At the DFT-HSE06 level, wurtzite AlN alloyed with Sr and Zr at 8.33% and 8.33% of the cation sites, respectively (fully relaxed, single Al40Sr4Zr4N48 SQS, single domain) (remark: the same calculation in r2SCAN+rVV10 missed its lab check) shows a d33 of 7.6 pm/V, a d31 of -3.2 pm/V, a d15 of -4.0 pm/V and an effective d33,f of a film clamped by its substrate, along c of 5.11 pm/V.

At the LAK on r²SCAN geometries level, an In atom (neighbours O at 2.11, 2.12, 2.15 and 2.16 Å; nearest metal Zn at 3.28 Å; 2.1 Å from the defect) with the most spin in its sphere at an O vacancy holding one H (charge 0; as H on metal; the missing O was bonded to 3 In; nearest metals In at 2.0 Å, In at 2.1 Å, In at 2.1 Å, Ga at 3.5 Å and In at 3.8 Å) in amorphous 3:1:1 indium-gallium-zinc oxide (remark: not checked against measurements; a learned potential made the glass; it may ionize in a larger cell; the isotropic part lacks core polarization; this form is never the stable one in HSE06) shows an isotropic ¹¹⁵In HFCC of 4831 MHz, a smallest-magnitude eigenvalue of the In-115 hyperfine matrix of 4747 MHz, a principal ¹¹⁵In hyperfine coupling constant of intermediate magnitude of 4756 MHz and a ¹¹⁵In hyperfine interaction along the principal axis of strongest coupling of 4990 MHz.

At the DFT-r2SCAN level, Te on the O site in alpha-quartz SiO2 [P3221] (μ_tot(q = +2) = 2 μB, μ_tot(q = +1) = 1 μB, q = +1 in a metastable atomic configuration) (remark: such values missed their lab check) shows a reorganisation energy λ for q = +1, starting at the q = +2 equilibrium geometry of 1.55 eV.

According to r²SCAN-D4//ωB97X-D3(BJ), the reaction ZnCl(NC4H8)(g) + e⁻ → Zn(NC4H8)(g) + Cl⁻(g) (ligand: pyrrolidino) (remark: not checked against measurements) has a thermodynamic threshold (T = 0 K) of 0.93 eV.

At the non-spin-polarized r²SCAN+rVV10//rev-vdW-DF2 in VASP level, the reaction CH3NH* → CH2NH* + H* on θ-CuAl2(001) (remark: the same calculation in rev-vdW-DF2 missed its lab check; these minima needn't be the lowest) shows an Ea,fwd (from the adjacent pre-TS minimum) of 0.780 eV and a reverse activation energy relative to the adjacent product-side local minimum of 0.009 eV.

According to LAK, an N vacancy in a stack of amorphous Ta2O5 sandwiched between TiN(001) electrodes (in the interfacial atomic layer of the electrode at interface 1, 1 Ta and 5 Ti nearest neighbours, areal density 8.6×10¹³ cm⁻²) (remark: one site in one model; not checked against measurements) has an E_f at the electrode's EF (N2 molecule reference) of 3.34 eV.

At the ωB97M-V/C-PCM//B3LYP-D4 level, the aqueous cleavage of the Zn-O bond of Zn(OH)(H2O)2-OSn(OH)3 (a cluster model of an oxide of In, Ga, Zn or Sn, such as IGZO or ITO) by F⁻ (microsolvated by 3 extra waters, 1 mol/L etchant, metal binds the entering ligand first) (remark: this method missed its lab check; includes the metal's uptake of water; the metal may hold too few waters; forms with a further bridge, which can be much lower, were left out) shows a Gibbs energy change ΔG for forming the prereaction complex from the separated reactants at 25 °C of -86.0 kJ/mol, a ΔG of TS1 for Zn-F bond formation at 25 °C with respect to the separate reactants of -56.9 kJ/mol, a Gibbs energy with respect to the infinitely separated reactants of the intermediate with the bond intact and a new group other than water coordinated to the metal at 25 °C of -120.6 kJ/mol, a ΔG(isolated reactants → transition state 2) for cleavage of the Zn–O bond at 25 °C of -78.7 kJ/mol and a G_rel of the product complex (25 °C, reference: infinitely separated reactants) of -92.2 kJ/mol.

According to harmonic transition-state theory on RPBE//rev-vdW-DF2, RuO4* → RuO3* + O* on Ru(0001) (remark: it probably has a faster way to split; the saddle is mainly another motion than the bond's breaking; further bonds break past the saddle) has a log10 k_fwd (s⁻¹) at 200 °C of 9.3, a log10 k_fwd (s⁻¹) at 300 °C of 9.7, a log10 k_fwd (s⁻¹) at 400 °C of 10.0, a log₁₀(k_−1/s⁻¹), reverse step, per site with θ = 1 for each reacting adsorbate, T = 300 °C of -0.9 and a log10 of the fraction of gas-phase collisions with the surface that lead to reaction at 300 °C of 0.0.

According to DFT-r2SCAN, a Zn atom (bonded to 4 O; 3.99 Å from the defect) at an O vacancy (charge +2; the missing O was bonded to 1 In, 1 Ga and 2 Zn; nearest metals Zn at 1.8 Å, In at 2.3 Å, Zn at 2.5 Å, Zn at 3.0 Å and Ga at 3.1 Å) in amorphous 1:1:2 indium-gallium-zinc oxide (remark: not checked against measurements; a learned potential made the glass; includes a lasting rearrangement of the glass; without the cell's charged background, about 0.2 eV higher per unit of positive charge; with the core hole its sign may differ) has an initial-state Zn 1s binding energy relative to the average for zinc in the defect-free film of -0.21 eV and an initial-state contribution to the Zn 1s binding energy shift, referenced to the same atom with no defect present of 0.10 eV.

According to ωB97M-V/SMD//B3LYP-D4 with 12 explicit outer waters, the aqueous equilibrium [FeF(H2O)5]⁺ ⇌ [FeF(OH)(H2O)4] + H⁺ (remark: this method missed its lab check; the method's mean absolute error on like measurements is 1.6 log units) has an acidity constant pK_a at 25 °C of 10.3 and a standard Gibbs free energy change for the reaction at 25 °C of 58.7 kJ/mol.

At the r²SCAN+rVV10 level, monoclinic (P21/c) HfO2 with Zr on 75% of the cation sites, with the dopants filling adjacent cation planes in turn, normal to the polar phase's a axis (stress-free, Zr24Hf8O64 cell) shows a mean Zr charge state from Bader partitioning, positive for electron loss of 2.68 e, a mean Hf charge state from Bader partitioning, positive for electron loss of 2.72 e and a mean O charge state from Bader partitioning, positive for electron loss of -1.35 e.

According to DFT-r2SCAN, a free-standing 1.38 nm thick (111) film of Al [Fm-3m] (6 atomic layers, 300 K, current along [1-21]) (remark: not checked against measurements) has a G_ball/W (ΔEF = -0.2 eV) of 24.0 G₀/nm, a G_ball/W (ΔEF = -0.1 eV) of 25.0 G₀/nm, a G_ball/W (ΔEF = +0.1 eV) of 24.0 G₀/nm and a G_ball/W (ΔEF = +0.2 eV) of 23.0 G₀/nm.

According to HSE06 on r²SCAN geometries, an O atom (bonded to 1 Ga and 3 Zn at 1.88 to 2.06 Å) in a-GaZnO (Ga:Zn = 1:2) (no defects, quench #2) (remark: such values missed their lab check; a learned potential made the glass; the sign means little, as η is near 1) has a ¹⁷O quadrupole coupling constant (C_Q) of -2.54 MHz.

At the r²SCAN+rVV10//rev-vdW-DF2 level, N2H4 adsorbed on NH-precovered Rh(111) with 4.0 NH per nm² (simulation cell of 1.01 nm² in the surface plane) (remark: the same calculation in rev-vdW-DF2 missed its lab check on clean surfaces; the slab's lower magnetic state isn't used) shows an adsorption energy ΔE_ads (exothermic negative) of -1.40 eV and a ΔE_ads relative to the clean surface (positive = weaker adsorption) of 0.36 eV.

At the RPBE level, Li2Pt [P6/mmm] (remark: not checked against measurements; the phonons aren't converged; the lattice has imaginary phonons at 295 K in one or more functionals) shows a ρλ along the a axis at constant λ of 26.7 ×10⁻¹⁶ Ω m², a resistivity–mean free path product for transport along c, constant-λ approximation of 7.02 ×10⁻¹⁶ Ω m² and an orientation-averaged ρ₀λ figure of merit in the constant-mean-free-path approximation of 13.8 ×10⁻¹⁶ Ω m².

At the rev-vdW-DF2 level, the reaction SiHN(CH3)2* → N(CH3)2* + SiH* on Si-terminated NbSi2(10-12) (remark: this method missed its lab check; the barrier may be too low, as DFT didn't follow the whole path) shows a forward barrier Ea,fwd, referenced to the adsorbed reactant of 0.30 eV.

At the DFT-r2SCAN level, an O atom (bonded to 1 In and 2 Ga; 2.28 Å from the defect) at interstitial H (charge -1; as H on metal; nearest metals Ga at 1.7 Å, Ga at 1.8 Å, Ga at 2.5 Å, In at 2.8 Å and Ga at 3.2 Å) in amorphous InGaZnO4 cooled from the melt at 270 K/ps (remark: not checked against measurements; a learned potential made the glass; usually not the lowest form at this charge; includes a lasting rearrangement of the glass; without the cell's charged background, about 0.2 eV higher per unit of positive charge; with the core hole its sign may differ) shows an initial-state O 1s binding energy relative to the average for oxygen in the defect-free film of -0.40 eV and an initial-state contribution to the O 1s binding energy shift, referenced to the same atom with no defect present of -0.69 eV.

At the a collision-limit estimate on r²SCAN-D4//PBE0-D3(BJ) level, the gas-phase reaction GeMe3(NiPr2) → GeMe3 + NiPr2 (remark: not checked against measurements) shows an upper-bound log10 k(p→∞) at 200 °C, with k in s⁻¹ of -9.6, an upper-bound log10 k(p→∞) at 300 °C, with k in s⁻¹ of -4.5 and an upper-bound log10 k(p→∞) at 400 °C, with k in s⁻¹ of -0.9.

According to r²SCAN+rVV10, wurtzite-structure ZnO with 8.33% of its cation sites occupied by Ca ((0001) film, equibiaxial strain +3%, one SQS realization (Zn44Ca4O48), single polarization domain) has an e33 (clamped-ion) of -0.52 C/m2, a piezoelectric tensor component e33, internal-displacement contribution of 2.51 C/m2 and an unrelaxed-ion elastic constant C33 of 252 GPa.

According to CCSD(T)//PBE0-D3(BJ), the gas-phase reaction CoBr2 + SiH4 → CoHBr + SiH3Br (remark: not checked against measurements; the saddle lies below the separated products; oxidative addition wasn't searched) has an enthalpy of activation at 298 K (one step, relative to separated reactants) of 77.1 kJ/mol.

At the optB88-vdW//rev-vdW-DF2 level, the reaction 11/2 [Al(N(CH3)2)3]2(g) + 2 TaF5(g) → Ta2Al(s) + 10 Al(N(CH3)2)2F(g) + 13 CH3NCH2(g) + 13/2 H2(g) (remark: this method missed its lab check, putting depositions too far uphill) shows a reaction energy (electronic) of 26.96 eV, a ΔG_rxn (200 °C, each gas at 1 bar) of 6.48 eV, a ΔG_rxn (300 °C, each gas at 1 bar) of 2.77 eV and a ΔG_rxn (400 °C, each gas at 1 bar) of -0.94 eV.

At the rev-vdW-DF2 level, an adlayer of CH on Si-terminated PtSi(011) (axes b < a < c) (1.58 nm² cell) (remark: the surface itself rearranges; lies above a mixture of thinner and denser layers in rev-vdW-DF2) shows a work function at an adsorbate density of 2.5 nm⁻² of 4.60 eV, a mean net charge per adsorbate from Bader analysis, coverage 2.5 per nm² of -1.22 e, a work function at an adsorbate density of 5.1 nm⁻² of 4.33 eV, a mean net charge per adsorbate from Bader analysis, coverage 5.1 per nm² of -1.34 e, a work function at an adsorbate density of 8.9 nm⁻² of 4.17 eV and a mean net charge per adsorbate from Bader analysis, coverage 8.9 per nm² of -1.28 e.

At the r²SCAN + T-matrix and Boltzmann transport level, K on the Si site in 3C-SiC (q = +1, 2S = 2, no scattering by free electrons or holes) (remark: this method missed its lab check on dopants that give free carriers; the defect's scattering is probably a little low; leaves out scattering by the defect's spin or reorientation; may not be converged in the phonon mesh) shows a concentration of defects at which the phonon thermal conductivity at room temperature falls by 10% of 2.2e+18 per cm³ and a concentration of defects at which the phonon thermal conductivity at room temperature falls by 50% of 5.6e+19 per cm³.

According to transition-state theory on CCSD(T)//PBE0-D3(BJ), the gas-phase reaction GeH3(SiH3) → GeH2 + SiH4 (remark: not checked against measurements; the saddle lies below the separated products) has a lg(k∞/s⁻¹) at T = 200 °C of -3.4, a lg(k∞/s⁻¹) at T = 300 °C of -0.4 and a lg(k∞/s⁻¹) at T = 400 °C of 1.7.

At the ωB97M-V//ωB97X-D3(BJ) level, gaseous GeH(NCMe) (name: (acetonitrile)hydridogermanium) (remark: not checked against measurements) shows an adiabatic IE of 6.01 eV.

According to LAK on r²SCAN geometries, a Ga atom (neighbours O at 1.81, 1.85 and 1.86 Å; H at 1.57 Å; nearest metal Zn at 3.10 Å; 1.57 Å from the defect) at an O vacancy holding two H (charge +1; as two H on metals; the missing O was bonded to 2 Ga and 2 Zn; nearest metals Ga at 2.0 Å, Zn at 2.0 Å, Zn at 2.3 Å, Ga at 2.4 Å and Ga at 3.3 Å) in amorphous Ga-Zn oxide (Ga:Zn = 5:1) (remark: a learned potential made the glass; this form is never the stable one in HSE06) has a site-projected s spin magnetisation (PAW sphere) of 0.008 electrons, a p-electron spin moment of the atom within its PAW sphere of 0.016 electrons and a d contribution to the atomic spin moment inside the PAW sphere of 0.003 electrons.

At the RPBE//rev-vdW-DF2 level, the reaction CH3CH(CH3)OH* → CH3CH(CH2)OH* + H* on Ni(111) shows a forward barrier Ea,fwd, referenced to the adsorbed reactant of 1.09 eV and a transition-state energy relative to the gas-phase reactant of 1.18 eV.

At the rev-vdW-DF2 level, CHNH2_ad → CHNH_ad + H_ad on TiSi2(021) (C49 phase, Si termination, axes b > c > a) (remark: not checked against measurements) shows a reaction energy for separately adsorbed reactants and products of -0.26 eV.

According to ωB97M-V/SMD//B3LYP-D4, the aqueous oxidation of the Si-Si bond of SiH(SiH3)2-SiH3 (a cluster model of silicon) by peracetic acid with HF (one-step oxidation mechanism, with 3 additional explicit waters, etchant as a preformed complex at 1 M) (remark: this method missed its lab check) has a Gibbs energy change ΔG for forming the prereaction complex from the separated reactants at 25 °C of 26.4 kJ/mol, a Gibbs energy of the transition state relative to the separated reactants (2 Si-O bonds form, Si-Si breaks, O-O breaks and 2 H transfers, 25 °C) of 119.1 kJ/mol and a G_rel of the product complex (25 °C, reference: infinitely separated reactants) of -458.0 kJ/mol.

According to ωB97X-D3(BJ), the reactant complex of the gas-phase protolysis PtCl2(CO)2 + (CH3)3CNH2 → Pt((CH3)3CNH)Cl(CO)2 + HCl (singlet) has a hydrogen–chlorine distance for the bond that the reaction forms of 5.47 Å and a Mayer bond index of the H-Cl bond that the reaction creates of 0.00.

At the DFT-HSE06 level, an O antisite on the N site in Si2N2O [Cmc21] (charge 0, spin 1/2, about C1 symmetry, nucleus: O with 2 Si at 1.62 to 1.63 Å, 4.4 Å from the atom with the most spin) (remark: this charge is never the stable one) shows a ¹⁷O A_iso of -4.87 MHz, an A_dip(¹⁷O) (A∥ = A_iso + 2A_dip) of -0.79 MHz, an eQV_zz/h at the ¹⁷O nucleus of -5.52 MHz, an EFG asymmetry parameter η of 0.06, an atomic spin population (Voronoi partitioning) of 0.005 electrons and a l = 0 projected spin population in the atom's PAW sphere of 0.001 electrons.

According to DFT-HSE06, a single germanium vacancy near the boundary between SiO2 and (001) Si0.75Ge0.25 pseudomorphically strained to silicon (2.1 Å deep in Si0.75Ge0.25 from interface 1, site coordinated by 1 Ge and 3 Si) (remark: one site in one model) has a total spin magnetisation in charge state -1 of 1 μ_B, a closest Si–Si distance across the vacancy at charge -1 of 2.56 Å and a maximum on-site spin moment from Hirshfeld partitioning, on Si, charge state -1 of 0.47 μ_B.